DFT results

| formula | space group | system | functional | result |
|---|---|---|---|---|
| In4SSeTe2 | - | nanosheet | hybrid DFT (HSE06) | computed VBM–CBM gap 1.8 eV |
| (010) ordered Sc0.8In0.2N surface | Immm, no. 71 | film 4.6 angstroms in thickness | SevenNet-0+D3(BJ) (machine-learned potential) | E_surf 1.4 J/m^2 |